N substituting for O, with H added, near the a-SiO2/a-InGaZnO4 interface, 1.1 Å into the a-InGaZnO4 from interface 2 / HSE06 (remark: one site in one model; this method missed its lab check) / isotropic hyperfine coupling constant A_iso of the 14N nucleus with the most spin density, charge state +1 31.4 MHz